orthorhombic YLuRu4Ge2Si2 (Amm2, #38)
functional: r²SCAN
density ρ: 8.570 g/cm3
mean distance to the closest neighbouring atom: 2.521 angstrom
cell length a: 5.920 angstrom
b-axis length: 5.921 angstrom
c lattice constant: 9.613 angstrom
average distance d_avg from Y to the 18 nearest atoms: 3.242 angstrom